Simulation summary

SnPtO4 (I41md) was studied in LDA, where its calculated smallest direct gap equals 0.748 eV. KLuTe2 (P63/mmc) was studied in HSE, where its calculated smallest direct gap equals 3.008 eV, its shear modulus (Hill average) equals 18.32 GPa, its Young's modulus (Hill average) equals 45.67 GPa, its elastic constant C11 equals 58.18 GPa, its elastic constant C12 equals 18.61 GPa and its elastic constant C13 equals 16.27 GPa. Cd₃SSe₃Zn (P3m1) (under uniaxial strain of +1.5% in the [1-100] direction) was studied in OFR2, where its calculated smallest direct gap equals 0.686 eV. Cu2CdSiSe4 (I-42m) was studied in HSE, where its calculated smallest direct gap equals 1.533 eV and its median energy of the optical transitions equals 5.618 eV. BaCoH₆Li (F-43m) was studied in r²SCAN, where its calculated smallest direct gap equals 2.473 eV. O₄SiTi (F-43m) was studied in TASK, where its calculated smallest direct gap equals 5.335 eV. 2H-AlCuO₂ was studied in LDA, where its calculated smallest direct gap equals 2.543 eV. Ge₃O₈Sn₅ (P4mm) (P4mm ordering, 33% unlike pairs) was studied in HSE06@PBE, where its calculated smallest direct gap equals 1.316 eV.